| crystal | symmetry | theory | result |
|---|---|---|---|
| BaSr₈ | C2/m | r2SCAN | ⟨q_Bader⟩(Ba) 0.34 e; ⟨q_Bader⟩(Sr) -0.04 e |
| C₂₈H₁₂F₄I₂N₂ | P1̄ | r²SCAN+rVV10 | electron density-of-states effective mass 6.7 m_0; N_C (300 K) 4.3e+20 cm⁻³; energy offset of the second conduction band from the first 0.60 eV; m_h 4.0 m_0; hole DOS effective mass 4.2 m_0; valence band effective density of states N_v at 300 K 2.2e+20 cm⁻³ |
| Co₅Hf₄Sc | P4/mmm | r2SCAN | atomic volume 15.9 Å³/atom |
| CaMn₂O₆ | C2/m | r²SCAN+U | magnitude of the Mn quadrupole coupling constant 20.7 MHz; highest nuclear quadrupole resonance frequency of manganese 6.12 MHz |